With DFT (r2SCAN), we obtain for a (10-1) slab of Mg5Zn14ScO21H20F19 (space group P1, No. 1) a surface energy of 0.7 J/m².
Calculations on CsLi10MgGeSb3S16 (space group P-1) with r2SCAN+rVV10 yield a density of 2.64 g/cm³, an energy above competing phases of 34 meV/atom and a cohesive energy of 3.54 eV/atom.
With DFT (r2SCAN), we obtain for a (0001) slab of Al2Ti4ON (space group P-3m1, No. 164) a work function of 4.6 eV.
With r2SCAN+rVV10, we obtain for the (001) surface of Bi2O(SeO3)(SeO4) (space group P21/c) a semilocal ionisation energy of 8.81 eV and a semilocal electron affinity of 5.43 eV.
Calculations on a (101) slab of AlInTl2P4 (space group I-4, No. 82) with r2SCAN+rVV10 yield a surface energy of 0.8 J/m².
With r2SCANh, we obtain for MoMgO3 (space group P-1, No. 2) a volume of 10 Å³ per atom.
Calculations on a (011) slab of InZr3N (space group Cmcm, No. 63) with r2SCAN+rVV10 yield a surface energy of 1.9 J/m².
Calculations on Zn4CaSe5 (space group P2_13, No. 198) with r2SCAN+rVV10 yield a volume of 23 Å³ per atom.
Calculations on Be4Zr3Si2 (space group P-3m1, No. 164) with DFT (r2SCAN) yield a formation energy of -0.6 eV per atom.
With DFT (r2SCAN), we obtain for Li2SiH6 (space group P4_2/mnm, No. 136) a formation energy of -0.2 eV per atom.
With DFT (r2SCAN), we obtain for CuErO2 (space group P6_3/mmc, No. 194) a shear modulus of 38 GPa and a Young's modulus of 105 GPa.
Calculations on cesium uranate (space group I4/mmm, No. 139) with hybrid DFT (HSE06) yield a calculated least direct gap of 3.80 eV.
With G0W0 from r2SCAN, we obtain for GaAlS3 (space group P-3m1) a calculated band gap by G0W0 of 3.34 eV.
With DFT (r2SCAN), we obtain for Nb5ZnC4 (space group R3m) (no spin) a density of 7.62 g/cm³, a cohesive energy of 6.98 eV/atom and a states at Fermi level of 0.436 per eV per atom.
Calculations on a (001) slab of CuNd2KS4 (space group Cmcm, No. 63) with DFT (r2SCAN) yield a surface energy of 0.5 J/m².
Calculations on Cd2Hg2TeSe3 (space group P-4m2, No. 115) with hybrid DFT (HSE06) yield a calculated least direct gap of 0.58 eV and a calculated band gap with spin-orbit coupling of 0.39 eV.